DFT results

1. Ni₅Cu₆ (C2/m, no. 12), (100) facet, 12.2 Å thick film: EAM (force field) specific surface energy 2.88 J/m2
2. BaNiSe₂O₈ (R-3, no. 148), Br_O (3-fold site), on 1 of 32 sublattice sites: r2SCAN+rVV10 net μ_spin per cell 9 Bohr magnetons, largest local spin magnetic moment μ_spin 1.715 Bohr magnetons
3. TiV₂MoO₆ (R3, no. 146): WC (remark: doubtful) largest local spin magnetic moment μ_spin 1.638 Bohr magnetons
4. Ag₃Sn₄ (C2/m, no. 12): HLE17 calculated band gap Eg 0.00 eV
5. 4Hb-tantalum disulfide, Sn_Ta (site 2 of 2), on 1 of 12 sublattice sites: BEEF-vdW DOS near EF (about ±0.4 eV) 0.526 states/eV per atom
6. Pb₄TeSe₃ (C2/m, no. 12): GFN1-xTB (tight binding) V/N 27.0 Å^3/atom
7. Sc4RuAg3 (P4/mmm): r2SCAN+rVV10 DOS near EF (about ±0.2 eV) 0.674 states/eV per atom
8. Nb₂SnO₆ (C2/m, no. 12): HSE06 mass per unit volume 5.112 g/cm3, mean distance to the closest neighbouring atom 1.928 Å, cell length a 9.988 Å, cell length b 3.841 Å, c lattice constant 7.462 Å, β angle of the conventional unit cell 114.7 degrees
9. HfAgAu₇ (Fmm2, no. 42): PBEsol V/N 17.3 Å^3/atom
10. Y₂Sc₃AlN₆ (C2, no. 5), Cd_Sc (site 2 of 3), on 1 of 9 sublattice sites: r2SCAN+SOC calculated maximum gap around the Fermi energy 1.205 eV, calculated gap between the highest occupied and lowest unoccupied levels 0.000 eV
11. Cs₂KAu₃C₆ (C2/m, no. 12): WC electron effective mass 0.44 mₑ
12. HfNi₂B₂ (I4/mmm, no. 139), Ti_Hf, on 1 of 5 sublattice sites: HSE06 substitution energy 0.40 eV
13. Al2S2ClBr (Cm): DD-r2SCANH calculated maximum gap around the Fermi energy 5.790 eV, calculated gap between the highest occupied and lowest unoccupied levels 5.790 eV
14. zinc molybdate (P2/c, no. 13), (001) facet, 9.7 Å thick film: LDA (remark: doubtful: it includes the strain energy of another functional's geometry) specific surface energy 1.34 J/m2
15. SrCa₂In₂Ge (Cmcm, no. 63): r2SCAN cell length a 4.581 Å, cell length b 11.78 Å, c lattice constant 13.54 Å, mass per unit volume 4.272 g/cm3, mean distance to the closest neighbouring atom 3.033 Å, min. internuclear distance 2.831 Å
16. Co₃AuSn₂, (10-10) surface slab, about 11 Å thick, orientation given in the ordered crystal's axes, with silicon in place of the outermost tin: PBEsol net spin moment 0.35 μB/atom
17. SnSi₁₅ (P3m1, no. 156), neutral V_Si (site 9 of 15), 64-site supercell: PBEsol DOS near EF (about ±0.4 eV) 0.118 states/eV per atom
18. Ti₃Ni₄ (R-3, no. 148): HSE12s DOS near EF (about ±0.4 eV) 0.521 states/eV per atom
19. Sb₄SeTe₅ (P2/m, no. 10): PET-OMat-S+D3(BJ) (machine-learned potential) Voigt–Reuss–Hill shear modulus 15.45 GPa, VRH Young's modulus 39.24 GPa, ν (Hill average) 0.270
20. MgPdGa (Pnma, no. 62): MGGAC calculated band gap Eg 0.00 eV
21. Cs₄O₅At (I4, no. 79), F_O (site 2 of 2), on 1 of 15 sublattice sites: HSE06 DOS near EF (about ±0.4 eV) 0.183 states/eV per atom
22. FrSeO₂F (P2₁/m, no. 11): r2SCAN+D3(BJ)-ATM (remark: doubtful) electron effective mass 1.38 mₑ
23. La₂NBi (P4/nmm, no. 129), (100) facet, 9.5 Å thick film: HSE06 calculated band gap Eg 0.88 eV
24. Mg₃RuPd₂Ge₃ (P-62m, no. 189): r2SCAN formation enthalpy -0.45 eV/atom
25. HPN₂ (P2₁2₁2₁, no. 19): HSE06 calculated direct gap Eg,dir 6.309 eV
26. Re₂SSeTe₂, As_S in a sheet, on 1 of 6 sublattice sites: HSE06 (remark: doubtful: the cell isn't fully relaxed) work function Φ 5.02 eV
27. cobalt(III) chloride (R-3, no. 148): rev-vdW-DF2 V/N 19.7 Å^3/atom
28. Pt₂Ni (I4/mmm, no. 139), (100) facet, 5.4 Å thick film: r2SCAN calculated band gap Eg 0.00 eV
29. SnSi₆ (R3m, no. 160), Ga_Si (site 7 of 12), 8.33% Ga doping: r2SCAN cell length a 3.952 Å, c lattice constant 69.16 Å, average bond length at the dopant site (4 nearest neighbors) 2.439 Å, relative change in volume per atom 1.017 %
30. CuAl2-type AgIn₂, Be_In, on 1 of 16 sublattice sites: HSE06 DOS near EF (about ±0.4 eV) 0.329 states/eV per atom
31. MgAu₂Sn (P4/mmm, no. 123), neutral Mg_Sn, 32-atom supercell, elemental reference states: LDA (remark: doubtful: it includes the strain energy of another functional's geometry) formation energy E_f -0.77 eV
32. ZnGa₈Al₂ (Cmmm, no. 65), Pb_Al, on 1 of 6 sublattice sites: r2SCAN+rVV10 (remark: doubtful: the cells may differ in a second way, such as a distortion that only some of them made, so their differences needn't come from the stated change) DOS near EF (about ±0.4 eV) 0.337 states/eV per atom